Computed values

With HSE06, we obtain for the H interstitial near the SiO2/4H-SiC(1-100) interface (1.8 Å into the 4H-SiC from interface 2, bonded to 1 Si at charge +1, bonded to 1 Si at charge -1) (remark: one site in one model; includes a wider rearrangement of the stack; involves a charge that breaks a bond of the interface's own; the defect moves or rebonds away from this site; this method missed its lab check) an ε(0/-1) − E_VBM, a-SiO2 of 4.53 eV and a conduction band minimum of amorphous SiO2 minus the (0/-1) charge transition level of 2.95 eV.

With HSE06, we obtain for an N vacancy near the interface of SiO2 on the polar faces of Al0.25Ga0.75N (5.9 Å into the Al0.25Ga0.75N from interface 2, the N face, (000-1), of Al0.25Ga0.75N against SiO2, at a site bonded to 2 Al + 2 Ga) (remark: one site in one model; a metastable level; not converged with the cell's size; an unsure charge correction; this method missed its lab check) an ε(+2/+1) − E_VBM, a-SiO2 of 2.03 eV and a conduction band minimum of amorphous SiO2 minus the (+2/+1) charge transition level of 5.44 eV.

With HSE06, we obtain for a gallium vacancy near the interface of SiO2 with the (1-100) surface of GaN (0.6 Å into the GaN from interface 2, at a site bonded to 3 N + 1 O) (remark: one site in one model; includes a wider rearrangement of the stack; the carrier is trapped on other atoms nearby; not converged with the cell's size; this method missed its lab check) an ε(+1/0) − E_VBM, a-SiO2 of 3.76 eV and a conduction band minimum of amorphous SiO2 minus the (+1/0) charge transition level of 3.71 eV.

Calculations on an O vacancy near the interface of orthorhombic HfO2(100) on amorphous SiO2 (4.5 Å into the orthorhombic HfO2 from interface 2, at a site bonded to 3 Hf) with HSE06 (remark: one site in one model; this method missed its lab check) yield an ε(+1/0) − E_VBM, a-SiO2 of 4.44 eV, a conduction band minimum of amorphous SiO2 minus the (+1/0) charge transition level of 3.03 eV, a CTL (0/-2) relative to the o-HfO2 VBM of 5.33 eV, an E_CBM(orthorhombic HfO2) − ε(0/-2) of 0.70 eV, an ε(0/-2) − E_VBM, a-SiO2 of 5.74 eV and a conduction band minimum of amorphous SiO2 minus the (0/-2) charge transition level of 1.74 eV.